Computed values

r2SCAN+U predicts that LiV(SO4)2 (P1, no. 1) has an opposite-spin valence band edge below the VBM of 1.36 eV and a spin splitting between the conduction band edges of 1.29 eV.
r2SCAN+U gives BaMnUO6 (P312, no. 149) an opposite-spin valence band edge below the VBM of 0.07 eV and a spin splitting between the conduction band edges of 0.12 eV.